When the point defect Pt_Ti in tetragonal SrTiO3 (space group I4/mcm, no. 140) (charge -1, spin 1/2, about C1 symmetry, nucleus: Ti with 6 O at 1.79 to 2.03 Å, 3.93 Å from the atom with the most spin) is calculated with PBEsol on HSE06 geometries (remark: some of the distortion may be the host's own), the site spin magnetisation (Voronoi-cell integration) is 0.060 electrons.

When the Cu_i-Lu_Hf complex in monoclinic HfO2 (charge +1, spin 1/2, about C1 symmetry, nucleus: Hf with 7 O at 2.05 to 2.24 Å and 1 Cu at 2.55 Å, 2.55 Å from the atom with the most spin) is calculated with HSE, the site spin magnetisation (Voronoi-cell integration) is -0.006 electrons and the d contribution to the site's PAW-sphere spin magnetisation is -0.005 electrons.

We ran DD-PBE0 on HSE06 geometries on Ga on Si's site next to Te on Si's site in diamond cubic Si (space group Fd-3m) (charge 0, spin 1/2, about C3v symmetry, nucleus: Te with 3 Si at 2.61 to 2.62 Å and 1 Ga at 2.72 Å, part of the defect, 2.61 Å from the atom with the most spin) (remark: the cell is far too small for this state; sensitive to the k-mesh) and found that its site spin magnetisation (Voronoi-cell integration) is 0.025 electrons.

When the H_i-La_Hf complex in HfSiO4 (space group I41/amd, no. 141) (charge +1, spin 1/2, about C1 symmetry, nucleus: La with 8 O at 2.24 to 2.50 Å and 1 H at 2.64 Å, part of the defect, 4.79 Å from the atom with the most spin) is calculated with DD-PBE0 on HSE06 geometries (remark: the defect's images may have set the spin's place), the site spin magnetisation (Voronoi-cell integration) is 0.004 electrons.

We ran HSE on Nb on Zr's site in monoclinic ZrO2 (space group P21/c) (charge -1, spin 1, about C1 symmetry, nucleus: Zr with 7 O at 2.05 to 2.29 Å, 3.43 Å from the atom with the most spin) and found that its site spin magnetisation (Voronoi-cell integration) is 0.012 electrons, its s-orbital spin population in the atom's PAW sphere is 0.002 electrons and its d contribution to the site's PAW-sphere spin magnetisation is 0.009 electrons.

When a vanadium atom occupying a silicon lattice site in 4H-SiC (4H polytype, charge 0, spin 1/2, on the quasi-cubic site of Si, about Cs symmetry, nucleus: Si with 4 C at 1.87 to 1.89 Å, 3.09 Å from the atom with the most spin, mean of 2 alike, the lower in isotropic coupling's size of 2 such) is calculated with HSE, the site spin magnetisation (Voronoi-cell integration) is 0.000 electrons and the d contribution to the site's PAW-sphere spin magnetisation is -0.001 electrons.

When the Mg_Al-Mg_Al complex in θ-Al2O3 (charge 0, spin 1, on the Al site with 6 O at a mean 1.93 Å and the Al site with 6 O at a mean 1.93 Å, about Ci symmetry, nucleus: Mg with 6 O at 1.96 to 2.13 Å, part of the defect, 2.13 Å from the atom with the most spin, mean of 2 alike) is calculated with HSE, the site spin magnetisation (Voronoi-cell integration) is -0.004 electrons, the s-orbital spin population in the atom's PAW sphere is -0.001 electrons, the p contribution to the site's PAW-sphere spin magnetisation is -0.001 electrons and the d contribution to the site's PAW-sphere spin magnetisation is -0.001 electrons.

We ran HSE on the point defect Cr_La in hexagonal La2O3 (space group P-3m1, no. 164) (charge -2, spin 5/2, about C1 symmetry, nucleus: Cr with 2 O at 2.03 Å, part of the defect and with the most spin) (remark: this charge is never the stable one; the ground state is unsure) and found that its site spin magnetisation (Voronoi-cell integration) is 4.438 electrons, its s-orbital spin population in the atom's PAW sphere is 0.094 electrons, its p contribution to the site's PAW-sphere spin magnetisation is 0.030 electrons and its d contribution to the site's PAW-sphere spin magnetisation is 3.981 electrons.

We ran r²SCAN on HSE06 geometries on As on Ga's site next to O on As's site in zinc-blende GaAs (space group F-43m) (charge 0, spin 1/2, about C3v symmetry, nucleus: As with 4 Ga at 2.45 to 2.48 Å, 8.31 Å from the atom with the most spin, mean of 6 alike) (remark: this charge is never the stable one; the cell is far too small for this state) and found that its site spin magnetisation (Voronoi-cell integration) is 0.010 electrons.

We ran PBEsol on HSE06 geometries on a vanadium atom occupying an indium lattice site in bixbyite In2O3 (charge 0, spin 1, on the In site with 6 O at a mean 2.19 Å, about C2 symmetry, nucleus: V with 6 O at 2.02 to 2.15 Å, part of the defect and with the most spin) and found that its site spin magnetisation (Voronoi-cell integration) is 1.601 electrons.

We ran r²SCAN on HSE06 geometries on the point defect Cu_Y in C-type Y2O3 (charge +1, spin 1/2, on the Y site with 6 O at a mean 2.28 Å, about C1 symmetry, nucleus: Y with 6 O at 2.21 to 2.44 Å, 2.33 Å from the atom with the most spin) and found that its site spin magnetisation (Voronoi-cell integration) is -0.008 electrons.

We ran DD-PBE0 on HSE06 geometries on the V_O-La_Zr complex in ordered Hf0.5Zr0.5O2 (space group Pc, no. 7) (polar orthorhombic phase, Hf and Zr in alternate (001) planes, charge 0, spin 1/2, on the O site with 1 Hf and 2 Zr at a mean 2.11 Å, about C1 symmetry, nucleus: La with 7 O at 2.30 to 2.81 Å, part of the defect, 3.71 Å from the atom with the most spin) and found that its site spin magnetisation (Voronoi-cell integration) is 0.199 electrons.